Computed values

monoclinic Ca2 Se4 Sr1 Y1 (No. 10) was studied in DFT (PBEsol), where its near-Fermi-level density of states (DOS, window half-width ≈ 0.4 eV) equals 0.264 states/eV per atom.
Within GW (G0W0 from r²SCAN), half-Heusler VRuSb (No. 216) is found to have a theoretical band-gap energy of 0.62 eV.
A neutral W-on-vanadium antisite in tetragonal V4 W5 (No. 139) (periodic cell with 27 atoms) was studied in vdW-DF2, where its near-Fermi-level density of states (DOS, window half-width ≈ 0.4 eV) equals 0.720 states/eV per atom.
Within hybrid DFT (HSE06), triclinic Fe2 S6 Se9 Zn13 (No. 1) (long dopant–dopant distance) (remark: doubtful: the reference from which the result counts may be unsound) is found to have a pair interaction energy (negative = attractive) of -0.024 eV.
A sheet of NiV2F12 (P-1) (2 layers) was studied in DFT (r2SCAN), where its largest local magnetic moment (spin contribution) equals 1.755 Bohr magnetons.
Within DFT (r2SCAN), a neutral At-on-Cd antisite in a sheet of At2 Cd1 (periodic cell with 36 atoms) is found to have a conduction band minimum below the vacuum level of 4.81 eV.
Sb substituting for Te (site 3 of 4) in Mo3VTe8 (P-6m2) (1 in 24) was studied in DFT (LDA) (remark: doubtful: the moment doesn't fit the electron count, so bands are partly filled on this k-mesh), where its cell spin magnetic moment equals 2.738 Bohr magnetons and its largest local magnetic moment (spin contribution) equals 1.176 Bohr magnetons.
Within HISS, the (1 1 0) face of tetragonal Ge3 Si1 (No. 122) (H-capped slab of thickness 11.9 Å) is found to have a theoretical band-gap energy of 1.83 eV.
Within PET-OMat-S (machine-learned potential), tetragonal Al1 In1 Sr6 (No. 139) is found to have a compression modulus of 16 GPa.
monoclinic Gd2 Nb1 O8 Ta1 (No. 3) was studied in DFT (PBEsol), where its calculated density equals 7.986 g/cm^3, its avg. NN distance r_NN equals 1.980 Å, its unit-cell edge length a equals 5.148 Å, its b-axis lattice constant equals 5.465 Å, its lattice parameter c equals 5.332 Å and its angle β between the conventional lattice vectors a and c equals 96.73 degrees.
A two-dimensional structure of rhombohedral Te1 Zn1 (No. 166) (layer count 1) was studied in DFT (LDA), where its ionization energy equals 5.02 eV. Experiment gives Te1 Zn1 (F-43m) an ionisation energy of 5.79 eV.
An I-on-Te substitution (next to 1 Cd and 3 Mg) in trigonal Cd3 Mg3 S4 Te2 (No. 156) (substituted fraction x = 1/8) was studied in DFT (r2SCAN) (remark: doubtful: the moment doesn't fit the electron count, so bands are partly filled on this k-mesh), where its cell spin magnetic moment equals 0.548 Bohr magnetons and its largest local magnetic moment (spin contribution) equals 0.020 Bohr magnetons.
The (0001) face of rhombohedral Ga1 Rh2 Sc4 (No. 166) (t_film = 14.5 Å) was studied in DFT (r2SCAN), where its electron work function equals 2.77 eV.
An As-on-S substitution (next to 2 Cd and 2 Zn) in trigonal Cd1 S3 Zn2 (No. 157) (substituted fraction x = 1/18) was studied in DFT (r2SCAN), where its unit-cell edge length a equals 6.787 Å, its lattice parameter c equals 6.489 Å, its average distance from the impurity site to the 4 nearest atoms equals 2.478 Å and its per-atom volume change ΔV/V_0 equals 0.676 %.
Within r²SCAN+SOC, a neutral Se vacancy in In2Se (P63/mmc) (24-atom cell, In-rich) is found to have an E_form of 1.09 eV.
A two-dimensional structure of rhombohedral Cr1 S2 (No. 160) (3L) was studied in rMGGAC (remark: doubtful), where its conduction band minimum below the vacuum level equals 5.37 eV.